{"formula": "Ti2HfCN2", "sg": "I4/mmm, #139", "xc": "MACE-MPA-0 (machine-learned potential)", "remark": "without LO-TO splitting", "maximum zone-center phonon frequency (no LO-TO splitting) [cm-1]": 565}
{"formula": "Sc3InN4", "sg": "Pm-3m, #221", "case": "P = 20 GPa", "xc": "MACE-MPA-0 (machine-learned potential)", "remark": "without LO-TO splitting", "maximum zone-center phonon frequency (no LO-TO splitting) [cm-1]": 565}